Calculated properties

Within r2SCAN+rVV10, La6SiP2Te3 in C2/m is found to have an elastic constant (C46) of -10.1 GPa. C10H20Br2GeS4 in P2/c was studied in r2SCAN+rVV10, where its elastic constant (C44) equals 3.6 GPa, its elastic constant (C55) equals 7.7 GPa, its elastic constant (C66) equals 4.2 GPa, its elastic constant (C15) equals 0.0 GPa, its elastic constant (C25) equals 0.6 GPa and its elastic constant (C35) equals -2.4 GPa.